Simulation summary

According to r2SCAN+U, BaCr2(P2O7)2 in P-1 (at 300 kelvin) has a lattice thermal conductivity within one 100 nm grain (a) of 3.5 W/(m K), a lattice thermal conductivity within one 100 nm grain (b) of 3.3 W/(m K) and a lattice thermal conductivity within one 100 nm grain (c) of 3.0 W/(m K).
At the r2SCAN+rVV10 level, BaAu2SnSeS3 in P1 (at 300 kelvin) shows a lattice thermal conductivity within one 100 nm grain (a) of 0.71 W/(m K), a lattice thermal conductivity within one 100 nm grain (b) of 0.70 W/(m K) and a lattice thermal conductivity within one 100 nm grain (c) of 0.68 W/(m K).
According to r2SCAN, ZnSeO4 in Cmcm (at 600 K) has a lattice thermal conductivity within one 100 nm grain (a) of 2.0 W/(m K), a lattice thermal conductivity within one 100 nm grain (b) of 1.5 W/(m K) and a lattice thermal conductivity within one 100 nm grain (c) of 1.4 W/(m K).
According to r2SCAN, SrSnGeO5 in C2/c (at 300 K) has a lattice thermal conductivity within one 100 nm grain (a) of 3.1 W/(m K), a lattice thermal conductivity within one 100 nm grain (b) of 3.0 W/(m K) and a lattice thermal conductivity within one 100 nm grain (c) of 2.7 W/(m K).
At the r2SCAN level, Na5Ho4Si4O16F in I-4 (at 300 kelvin) shows a lattice thermal conductivity within one 100 nm grain (a) of 1.4 W/(m K), a lattice thermal conductivity within one 100 nm grain (b) of 1.4 W/(m K) and a lattice thermal conductivity within one 100 nm grain (c) of 1.9 W/(m K).
At the r2SCAN level, Y2ScN3 in P-3m1 (at 300 kelvin) shows a lattice thermal conductivity within one 100 nm grain (a) of 9.0 W/(m K), a lattice thermal conductivity within one 100 nm grain (b) of 9.0 W/(m K) and a lattice thermal conductivity within one 100 nm grain (c) of 7.5 W/(m K).
At the r2SCAN+U level, CoAuO2 in R-3m (at 300 kelvin) shows a lattice thermal conductivity within one 100 nm grain (a) of 47 W/(m K), a lattice thermal conductivity within one 100 nm grain (b) of 47 W/(m K) and a lattice thermal conductivity within one 100 nm grain (c) of 16 W/(m K).
According to r2SCAN, Ac2BiIrO8 in P-1 (at 600 kelvin) has a lattice thermal conductivity within one 100 nm grain (a) of 1.4 W/(m K), a lattice thermal conductivity within one 100 nm grain (b) of 2.3 W/(m K) and a lattice thermal conductivity within one 100 nm grain (c) of 3.2 W/(m K).